We ran PBE+D3(BJ) on GaI₂NbP₂ in P2/m and found that its average volume per atom is 24 Å3/atom.